DFT results

| Crystal | Space group | Case | Theory | Electronic density of states near the Fermi level (within about 0.2 eV) [states/eV per atom] | Average v$_{F}$ [10⁵ m/s] | E$_{strain}$ [meV/atom] | Mean biaxial stress (tension positive) [GPa] |
|---|---|---|---|---|---|---|---|
| cubic Ti$_{3}$Sn | Pm-3m | biaxially strained by -0.8% in the (001) plane | PBEsol | 1.457 | 2.015 | 0.327 | -0.312 |